Calculated properties

When ZrTi3C2S2 [P3m1] is calculated with DFT (r2SCAN), the formation energy is -1.48 eV/atom. When ZnTiTeO6 [P312] is calculated with DFT-PBEsol, the formation energy is -1.77 eV/atom. When La2CuAuZn4Ge2 [Amm2] is calculated with BEEF-vdW, the formation energy is -0.50 eV/atom. When CsRbAu2Cl2F4 [Cm] is calculated with AM05 (remark: doubtful: it includes the strain energy of another functional's geometry), the formation energy is -1.49 eV/atom. When Rb2HfCl6 [R-3] is calculated with DFT-PBEsol, the formation energy is -2.05 eV/atom. We ran DFT-PBEsol on BePb3S3Se [R3m] and found that its formation energy is -0.41 eV/atom. We ran DFT (LDA) on VNiSi [P6_3/mmc] and found that its formation energy is -0.56 eV/atom. We ran DFT (r2SCAN) on AgCuAlGaTe4 [I-4] and found that its formation energy is -0.36 eV/atom. We ran hybrid DFT (HSE06) on CaIn2PbI6 [R3] and found that its formation energy is -1.01 eV/atom. When MgHfPd2 [Fm-3m] is calculated with SOGGA, the formation energy is -0.69 eV/atom. When Ga4As2BiP [I-4] is calculated with SOGGA, the formation energy is -0.16 eV/atom. When Au4CuGaAs [P4/mmm] is calculated with r2SCAN-L, the formation energy is 0.06 eV/atom.